First-principles data

rev-vdW-DF2//r2SCAN+rVV10 predicts that the reaction 1/2 H2(g) → H(surface) on H-adsorbed diamond(100) (θ = 2.0 H/nm², clean starting surface: 2×1, symmetric dimers) (periodic surface cell, 1.01 nm² in area) (remark: r2SCAN+rVV10 missed its lab check on metals; r2SCAN+rVV10's magnetism here may be an artefact) has an avg. reaction energy, zero to current coverage of -1.96 eV.
r2SCAN+rVV10 predicts that the reaction N(g) → N(surface) on Cu(111) surface carrying 9.1 adsorbed nitrogen atoms per nm², with no termination before adsorption (periodic surface cell, 0.66 nm² in area) (remark: this method missed its lab check; a rebuilt layer, which a real surface needn't reach) has an avg. reaction energy, zero to current coverage of -3.97 eV.
r2SCAN+rVV10 gives the reaction O(surface) + H2S(g) → S(surface) + H2O(g) on initially bare anatase TiO2(101), after replacing 3.4 O per nm² by S (periodic surface cell, 1.16 nm² in area) (remark: not checked against measurements) an avg. reaction energy, zero to current coverage of 0.22 eV and a mean differential reaction energy over the coverage step from 2.6 per nm² to this coverage of 0.28 eV.
HSE06//r2SCAN+rVV10 predicts that the reaction HCl(g) → HCl(surface, split or whole) on Si(100)-(2×1) surface with every dimer terminated by one H per atom, loaded with 2.5 HCl/nm² (periodic surface cell, 1.18 nm² in area) (remark: r2SCAN+rVV10 missed its lab check on metals; a rebuilt layer, which a real surface needn't reach) has an avg. reaction energy, zero to current coverage of -0.75 eV and a mean differential reaction energy over the coverage step from 1.7 per nm² to this coverage of -0.70 eV.
r2SCAN+rVV10 predicts that the reaction 1/2 H2(g) → H(surface) on Al(100) surface carrying 6.3 adsorbed hydrogen atoms per nm², with no termination before adsorption (periodic surface cell, 1.27 nm² in area) (remark: this method missed its lab check) has an avg. reaction energy, zero to current coverage of -0.04 eV and a mean differential reaction energy over the coverage step from 3.1 per nm² to this coverage of -0.05 eV.
r2SCAN+rVV10 predicts that the reaction HCl(g) → HCl(surface, split or whole) on HCl-adsorbed β-Si3N4(10-10) (4.5 molecules/nm², initially bare) (periodic surface cell, 1.32 nm² in area) (remark: not checked against measurements; a rebuilt layer, which a real surface needn't reach) has an avg. reaction energy, zero to current coverage of -3.85 eV and a mean differential reaction energy over the coverage step from 3.0 per nm² to this coverage of -3.00 eV.
rev-vdW-DF2//r2SCAN+rVV10 gives the reaction N(surface) + 2 H2O(g) → 2 O(surface) + NH3(g) + 1/2 H2(g) on initially bare TiN(100), after replacing 5.6 N per nm² by 2 O each (0.71 nm² cell) (remark: not checked against measurements; a rebuilt layer, which a real surface needn't reach) an avg. reaction energy, zero to current coverage of -1.93 eV and a mean differential reaction energy over the coverage step from 2.8 per nm² to this coverage of -2.48 eV.
rev-vdW-DF2//r2SCAN+rVV10 gives the reaction F(g) → F(surface) on Mo(100) surface carrying 1.3 adsorbed fluorine atoms per nm², with no termination before adsorption (periodic surface cell, 0.79 nm² in area) (remark: r2SCAN+rVV10 missed its lab check; a rebuilt layer, which a real surface needn't reach; r2SCAN+rVV10's magnetism here may be an artefact) an avg. reaction energy, zero to current coverage of -5.51 eV.
HSE06//r2SCAN+rVV10 predicts that the reaction HCl(g) → HCl(surface, split or whole) on 4H-SiC(0001), with one H on each top Si atom, after adsorbing 3.1 HCl per nm² (periodic surface cell, 0.98 nm² in area) (remark: r2SCAN+rVV10 missed its lab check on metals; a rebuilt layer, which a real surface needn't reach; on the hexagonally stacked one of this polytype's two terraces) has an avg. reaction energy, zero to current coverage of -0.30 eV and a mean differential reaction energy over the coverage step from 2.0 per nm² to this coverage of -0.19 eV.
r2SCAN+rVV10 predicts that the reaction OH(surface) + HBr(g) → Br(surface) + H2O(g) on OH-covered am-Al2O3 in a rearranged geometry, with 1.8 × 10¹⁴ OH/cm² replaced by Br (periodic surface cell, 1.11 nm² in area) (remark: not checked against measurements; a rebuilt layer, which a real surface needn't reach; one patch of a glass that a learned potential made) has an avg. reaction energy, zero to current coverage of -0.23 eV and a mean differential reaction energy over the coverage step from 0.9 per nm² to this coverage of -0.08 eV.
RPBE//r2SCAN+rVV10 gives the reaction HF(g) → HF(surface, split or whole) on initially clean amorphous HfO2 after adsorption of 2.5 HF/nm² (periodic surface cell, 1.20 nm² in area) (remark: not checked against measurements; a rebuilt layer, which a real surface needn't reach; one patch of a glass that a learned potential made) an avg. reaction energy, zero to current coverage of -1.58 eV and a mean differential reaction energy over the coverage step from 0.8 per nm² to this coverage of -1.32 eV.
rev-vdW-DF2//r2SCAN+rVV10 predicts that the reaction O(g) → O(surface) on monolayer MoS2, after adsorbing 8.6 O per nm² (1.40 nm² cell) (remark: not checked against measurements; a rebuilt layer, which a real surface needn't reach) has an avg. reaction energy, zero to current coverage of -4.26 eV.
HSE06//r2SCAN+rVV10 gives the reaction H(g) → H(surface) on AlN(10-10) surface carrying 4.3 adsorbed hydrogen atoms per nm², with no adsorbates beforehand (periodic surface cell, 0.93 nm² in area) (remark: not checked against measurements) an avg. reaction energy, zero to current coverage of -3.21 eV.
rev-vdW-DF2//r2SCAN+rVV10 predicts that the reaction F(g) → F(surface) on Ru(0001) surface carrying 23.8 adsorbed fluorine atoms per nm², with no termination before adsorption (periodic surface cell, 0.76 nm² in area) (remark: r2SCAN+rVV10 missed its lab check; a rebuilt layer, which a real surface needn't reach) has an avg. reaction energy, zero to current coverage of -3.63 eV.
RPBE//r2SCAN+rVV10 gives the reaction 1/2 O2(g) → O(surface) on Si0.5Ge0.5(100)-(2×1), with one Cl on each dimer atom, after adsorbing 3.3 O per nm² (1.23 nm² cell) (remark: r2SCAN+rVV10 missed its lab check on metals; a rebuilt layer, which a real surface needn't reach; one random arrangement of the alloy) an avg. reaction energy, zero to current coverage of -3.10 eV and a mean differential reaction energy over the coverage step from 1.6 per nm² to this coverage of -3.20 eV.
HSE06//r2SCAN+rVV10 gives the reaction O(surface) + 2 HBr(g) → 2 Br(surface) + H2O(g) on formerly bare MgO(100) after exchanging 2.8 O per nm² for Br at 2 Br per O (periodic surface cell, 1.41 nm² in area) (remark: not checked against measurements; a rebuilt layer, which a real surface needn't reach) an avg. reaction energy, zero to current coverage of -0.90 eV and a mean differential reaction energy over the coverage step from 0.7 per nm² to this coverage of -0.91 eV.
rev-vdW-DF2//r2SCAN+rVV10 predicts that the reaction HCl(g) → Cl(surface) + 1/2 H2(g) on Pd(110) surface carrying 1.2 adsorbed chlorine atoms per nm², with no termination before adsorption (periodic surface cell, 0.86 nm² in area) (remark: r2SCAN+rVV10 missed its lab check; its electronic state is in doubt; r2SCAN+rVV10's magnetism here may be an artefact) has an avg. reaction energy, zero to current coverage of -1.10 eV.
rev-vdW-DF2//r2SCAN+rVV10 predicts that the reaction Cl(g) → Cl(surface) on initially bare Ge(100), with buckled dimers (p(2×2)), after adsorbing 1.6 Cl per nm² (1.28 nm² cell) (remark: r2SCAN+rVV10 missed its lab check on metals) has an avg. reaction energy, zero to current coverage of -3.43 eV.
HSE06//r2SCAN+rVV10 gives the reaction OH(surface) + 1/2 Br2(g) → Br(surface) + 1/2 O2(g) + 1/2 H2(g) on hydroxylated wurtzite ZnO(0001) with 5.6 bridging OH per nm², after replacing 1.8 OH per nm² by Br (periodic surface cell, 1.08 nm² in area) (remark: not checked against measurements; a rebuilt layer, which a real surface needn't reach; the polar slab has an unscreened field) an avg. reaction energy, zero to current coverage of 0.67 eV.